Calculated properties

When (Ca, Zr) co-substituted perovskite SrTiO$_{3}$ (1 Ca on Sr sites and 1 Zr on Ti sites per 8 formula units) (single quasirandom supercell, lattice fixed at its zero-stress parameters, P1 symmetry, a ≤ b ≤ c in pseudocubic notation, single-domain state at 0 K) is calculated with GGA-PBEsol (remark: the same calculation in r2SCAN+rVV10 missed its lab check; the perovskite cell's tilts and polarity may come from its cation order; seems to include a switch that may be irreversible; the cell is polar, so this may be a frozen ferroelectric's response; omits the quantum motion that keeps real SrTiO3 non-polar), the dielectric constant along b between fields of ±1 MV/cm is 206, the polarization change ΔP along b under a field of 1 MV/cm applied in the stiffer sense is 7.86 μC/cm², the stored energy density at 1 MV/cm along the b axis for the stiffer field polarity is 3.54 J/cm³, the electric-field-induced polarisation under 1 MV/cm in the more polarisable sense of the b axis is 28.45 μC/cm² and the b-axis energy storage density (ESD) at 1 MV/cm in the softer sense is 7.81 J/cm³.

We ran GGA-PBEsol on a rutile-type TiO$_{2}$–SiO$_{2}$ superlattice with (101) interfaces (P21/c, 3:1 cation planes per period, zero-stress geometry, ideal rutile frame, monodomain, fixed strain, 0 K) (remark: the same calculation in r2SCAN+rVV10 missed its lab check; undoped rutile TiO2 comes out much too soft) and found that its k value normal to the layers between fields of ±1 MV/cm is 94.7, its electric-field-induced polarisation along the stacking direction at 1 MV/cm is 8.30 μC/cm² and its capacitive energy density with an electric field of 1 MV/cm across the layers is 4.07 J/cm³.

We ran LDA on (Mg, W) co-doped rutile TiO$_{2}$ with 1 Mg and 1 W on Ti sites in 16 formula units (energetically lowest arrangement found, zero-stress geometry, Fmm2, a$_{rutile}$ ≤ b$_{rutile}$, monodomain at 0 K, strain-clamped) (remark: the same calculation in r2SCAN+rVV10 missed its lab check; functionals disagree on how polar it is; undoped rutile TiO2 comes out much too soft) and found that its dielectric constant along c between fields of ±1 MV/cm is 199, its P$_{ind}$ (1 MV/cm, c axis, stiffer polarity) is 16.86 μC/cm², its W$_{st}$ at 1 MV/cm (along c, stiffer sense) is 7.55 J/cm³, its induced dipole moment per unit volume at 1 MV/cm along +c or −c, whichever is dielectrically softer is 18.26 μC/cm² and its electrostatic energy density stored under a field of 1 MV/cm applied in the softer sense of the c axis is 8.37 J/cm³.

When 16-formula-unit rock-salt MgO supercell with 1 Zr_Mg and 2 Li_Mg (stress-free monoclinic cell (Cm), most stable ordering examined, a ≤ b ≤ c in pseudocubic notation, constant-strain values for one domain at 0 K) is calculated with GGA-PBEsol (remark: not checked against measurements; r2SCAN+rVV10 misses the rise in permittivity seen in real (Be,Mg)O films), the dielectric constant along b between fields of ±1 MV/cm is 12.8, the induced polarization ΔP along b at E = 1 MV/cm is 1.05 μC/cm² and the dielectric energy density at an applied field of 1 MV/cm in the b direction is 0.52 J/cm³.

We ran r²SCAN+rVV10 with PBEsol's Born charges and ε∞ on (La, Ga) co-substituted perovskite BaTiO$_{3}$ (2 La on Ba sites and 2 Ga on Ti sites per 8 formula units) (one SQS model, zero stress, Cm phase, pseudocubic setting a ≤ b ≤ c, monodomain state at 0 K, mechanically clamped) (remark: this method missed its lab check; seems to include a switch that may be irreversible; the cell is polar, so this may be a frozen ferroelectric's response) and found that its a-axis relative permittivity between −1 and +1 MV/cm is 183, its induced polarization along the a axis at 1 MV/cm for the stiffer field polarity is 9.49 μC/cm², its energy storage density (ESD) at 1 MV/cm in the stiffer of the ±a directions is 3.86 J/cm³, its ΔP$_{a}$ at E = 1 MV/cm (softer polarity) is 22.76 μC/cm² and its energy storage density at 1 MV/cm along the a axis, in the softer sense is 3.80 J/cm³.

When perovskite BaTiO3 with 4 La for Ba and 4 Ga for Ti in 8 formula units (one quasi-random cell, stress-free, space group Cc, pseudocubic axes a ≤ b ≤ c, single domain at 0 K and fixed strain) is calculated with LDA (remark: the same calculation in r2SCAN+rVV10 missed its lab check), the dielectric constant along b between fields of ±1 MV/cm is 60.4, the polarization change ΔP along b under a field of 1 MV/cm applied in the stiffer sense is 5.15 μC/cm², the stored energy density at 1 MV/cm along the b axis for the stiffer field polarity is 2.51 J/cm³, the electric-field-induced polarisation under 1 MV/cm in the more polarisable sense of the b axis is 5.37 μC/cm² and the b-axis energy storage density (ESD) at 1 MV/cm in the softer sense is 2.64 J/cm³.

We ran GGA-PBEsol on a (110)-oriented SrTiO$_{3}$/SrZrO$_{3}$ perovskite superlattice (1 + 3 cation monolayers per repeat, unstressed cell, P21, pseudocubic axes (a ≤ b), single domain, 0 K, clamped (fixed strain)) (remark: not checked against measurements; the cell is polar, so this may be a frozen ferroelectric's response; omits the quantum motion that keeps real SrTiO3 non-polar) and found that its k value normal to the layers between fields of ±1 MV/cm is 49.2, its electric-field-induced polarisation along the stacking direction at 1 MV/cm is 4.27 μC/cm² and its capacitive energy density with an electric field of 1 MV/cm across the layers is 2.14 J/cm³.

We ran r²SCAN+rVV10 with PBEsol's Born charges and ε∞ on RP-structured Ba$_{4}$Ti$_{3}$O$_{10}$ (stress-free, space group Fmm2, the ideal Ruddlesden-Popper cell's axes a ≤ b, single domain at 0 K and fixed strain) (remark: this method missed its lab check; seems to include a switch that may be irreversible; the cell is polar, so this may be a frozen ferroelectric's response) and found that its dielectric constant along b between fields of ±1 MV/cm is 243, its polarization change ΔP along b under a field of 1 MV/cm applied in the stiffer sense is 3.62 μC/cm², its stored energy density at 1 MV/cm along the b axis for the stiffer field polarity is 1.72 J/cm³, its electric-field-induced polarisation under 1 MV/cm in the more polarisable sense of the b axis is 39.28 μC/cm² and its b-axis energy storage density (ESD) at 1 MV/cm in the softer sense is 2.95 J/cm³.